Formula; Case; Functional; Remark; Result
Si in place of Ru at the Σ = 7 (321) symmetric tilt grain boundary (tilt axis [-111]) in CsCl-type RuAl; on the Ru site under the strongest compression, 1 solute/1.00 nm²; r2SCAN; not checked against measurements; segregation energy from substitutional solution in the RuAl bulk (negative when the solute is bound) -1.05 eV
Ni substituting for Ru at the RuAl(110)/Si-terminated 3C-SiC(111) coincidence interface; solute coverage 1 atom per 1.64 nm², 13:20 coincidence cell, 16.1° rotation, SiC strained 0.8% and -1.3%; r2SCAN; "not checked against measurements; an idealized interface, with no sites tried inside the SiC"; solute binding energy at the most stable site relative to a substitutional site in bulk RuAl, negative if bound -0.19 eV
Ni substituting for Al at the metastable form of the coincidence interface of RuAl(110) with O-terminated α-quartz SiO2(0001); substituting for Al 0.5 Å from the interface plane, one solute atom per 1.26 nm², matched at 10:6 surface cells, rotated by 0°, SiO2 strained by 1.1% and -1%; r2SCAN; "not checked against measurements; an idealized interface, with no sites tried inside the SiO2; the partner has distorted; the clean interface may be only metastable; the host has moments that may be an artifact; the interface was relaxed in a higher electronic state"; segregation energy from substitutional solution in the RuAl bulk (negative when the solute is bound) -0.23 eV
P occupying Ru sites at the coincidence-lattice interface of RuAl(110) against Ti-terminated TiN(111); solute at an Ru site, 1.5 Å from the interface plane, 1.64 nm² of interface per solute atom, matching 13:21 surface unit cells, rotated 11.3°, TiN at 1.7% and -1.2% strain; r2SCAN; "not checked against measurements; an idealized interface, with no sites tried inside the TiN; the solute has traded sites with a host atom; the solute relaxes over 1 Å off that site"; segregation energy from substitutional solution in the RuAl bulk (negative when the solute is bound) -0.79 eV